Calculated properties

- AlAu2, (110) thin film, thickness ≈ 10 Å, Hg substituted for the outermost Au: LDA (remark: doubtful) electronic DOS in a window of about ±0.2 eV centered on the Fermi energy 0.258 states/eV per atom
- Ni3PdGeSi [P3m1, No. 156], (11-20) face, thickness t = 5.9 Å: PBEsol computed VBM–CBM gap 0.00 eV
- Sn4Cu2Ni [C2/m, No. 12], (010) face, thickness t = 6.2 Å: r²SCAN average distance from each atom to its closest neighbor 2.555 Å, slab thickness between the outermost nuclei 4.319 Å, shortest interatomic contact 2.506 Å
- BiMg2Li2As [P-4m2, No. 115]: LDA compression modulus 43 GPa
- Ag2CaBaTeSF2 [Imm2, No. 44]: HSE06 computed VBM–CBM gap 2.15 eV
- HgBa2O2Br2 [C2/m, No. 12]: r²SCAN cell volume per atom 26.6 Å³ per atom
- Hg3Se2Te [Pmm2, No. 25], Al_Hg (site 4 of 4), 1/12 substitution: r²SCAN a 4.461 Å, cell parameter along the b axis 13.52 Å, c-axis lattice parameter 6.208 Å, average distance from the impurity site to the 4 nearest atoms 2.449 Å, volume change per atom -0.845 %
- B4As3P [P-43m, No. 215]: r2SCANh energy at which optical absorption first reaches 10 per micrometre 4.039 eV, reflectance at 589 nm 26.12 %, refractive index at a wavelength of 589 nm 3.091, k (589 nm) 0.005, refractive index at a wavelength of 193 nm 5.088, k (193 nm) 3.631
- PtCu3Zn [C2/m], (001) surface, 16.5 Å film: r²SCAN average distance from each atom to its closest neighbor 2.527 Å, slab thickness between the outermost nuclei 15.30 Å, shortest interatomic contact 2.471 Å
- SnSi [P21]: optB88-vdW (remark: doubtful: the gap is so narrow that the bands may be crossed or inverted) computed VBM–CBM gap 0.13 eV
- Ga4V2Er [I4/mmm, No. 139]: PBEsol+DMFT maximum PM-phase persistent d-shell moment 0.364 μB, largest instantaneous d-electron local moment 1.929 μB, mass enhancement factor 1.333
- YPt2Ni3 [P6/mmm], neutral Y-on-Pt antisite, 36-atom cell: PBEsol electronic DOS in a window of about ±0.4 eV centered on the Fermi energy 0.979 states/eV per atom, spin polarization around the Fermi energy -10.44 %, maximum atom-resolved spin moment 0.191 μB
- TlCs2Sb [Imm2, No. 44], As_Sb, 1/9 substitution: PBEsol computed gap between the highest occupied and lowest unoccupied levels 0.111 eV
- Pt3Mg5 [P-1, No. 2]: SOGGA electronic DOS in a window of about ±0.4 eV centered on the Fermi energy 0.352 states/eV per atom
- BiCa [P4/mmm, No. 123], (110) face, thickness t = 5.2 Å: BEEF-vdW electronic DOS in a window of about ±0.2 eV centered on the Fermi energy 1.223 states/eV per atom
- In4La5Sr [P4/mmm, No. 123], Ga_In (site 2 of 2), 1/16 substitution: PBEsol substitutional energy 0.01 eV
- VNb3S8 [Imm2, No. 44]: r2SCAN+D3(BJ) mass per unit volume 4.285 g/cm3, average distance from each atom to its closest neighbor 2.440 Å, a 3.309 Å, cell parameter along the b axis 24.01 Å, c-axis lattice parameter 5.719 Å, average distance d_avg from Nb to the 6 nearest atoms 2.466 Å
- Mo2WNbSi8 [P4/mmm, No. 123], neutral V_Si (next to 4 Mo, 1 Nb and 5 Si), vs. pure elements, 48 atoms/cell: PET-MAD-S 1.6 (machine-learned potential) E_f 2.37 eV
- Sr3Ba3S2Te2Se2 [P2/m, No. 10]: SevenNet-0 (machine-learned potential) Voigt–Reuss–Hill shear modulus 19.24 GPa, VRH Young's modulus 49.14 GPa, maximum zone-centre vibrational frequency of the computational cell 217.0 1/cm, mixing energy relative to Ba3STeSe and Sr3STeSe in the P2/m structure 29.73 meV/atom, Hill-averaged Poisson ratio 0.277, polycrystalline longitudinal sound velocity 3.730 km/s
- Pt3TaSe6Te2 [P3m1, No. 156], vanadium incorporated on the platinum sublattice (site 1 of 3), 1/9 substitution: rVV10 (remark: doubtful) net spin magnetization integrated over the cell 1.678 μB
- Ta3Ti5C4 [R3m, No. 160], neutral V_C (next to 2 Ta and 4 Ti), vs. pure elements, 24 atoms/cell: r2SCAN+SOC (remark: doubtful: it includes the strain energy of another functional's geometry) E_f 2.94 eV
- Ni4Zr3Sb2As2 [Fmm2, No. 42], neutral V_As, vs. pure elements, 33 atoms/cell: MACE-MPA-0 (machine-learned potential) E_f 4.19 eV
- BaSn2Te3 [P-3m1], (10-10) surface, 15.9 Å film: r²SCAN (remark: doubtful: it includes the strain energy of another functional's geometry) γ_surf 0.32 J m-2
- Ti2Ta2NbRu5 [P4/mmm]: PBEsol lowest zone-center optical phonon frequency (negative if imaginary) 44.37 1/cm